[DFT-r2SCAN] Ba2TiO4 (barium orthotitanate) (#139): in-plane (ab) hole effective mass = 1.9 mₑ, c-axis hole effective mass = 1.0 mₑ